Task: estimate the DFT (PBEsol) result for trigonal barium disilicide (space group P-3m1, no. 164) (+1.5% biaxial strain in (0001), no Poisson relaxation).
Answer: average DOS within approximately ±0.2 eV of the Fermi level 0.391 states/eV per atom, average band velocity magnitude at EF 5.803 10⁵ m/s, ħω_p (directional average) 4.057 eV, basal-plane Drude plasma energy ħω_p 4.382 eV, c-axis Drude plasma frequency 3.312 eV and (ρλ)_avg over directions 20.46 10⁻¹⁶ Ω m²

Q: What does DFT-LDA give for ZrGe (zirconium monogermanide) (space group Cmcm, no. 63) (biaxially strained by +1.5% in the (001) plane)?
A: The average DOS within approximately ±0.2 eV of the Fermi level is 0.326 states/eV per atom, the average band velocity magnitude at EF is 4.430 10⁵ m/s, the strain energy is 5.966 meV/atom and the average in-plane normal stress (+ tensile, − compressive) is 3.565 GPa.

Q: What does HSE06 hybrid DFT give for MoCr3Nb2 (space group R-3m, no. 166) (+1% biaxial strain in (0001), no Poisson relaxation)?
A: The average DOS within approximately ±0.2 eV of the Fermi level is 0.592 states/eV per atom, the strain energy is 4.960 meV/atom and the average in-plane normal stress (+ tensile, − compressive) is 5.385 GPa.

Task: estimate the mBEEF result for Al4MgSr (space group P6/mmm, no. 191) (ε_[11-20] = -1%, uniaxial).
Answer: average DOS within approximately ±0.2 eV of the Fermi level 0.399 states/eV per atom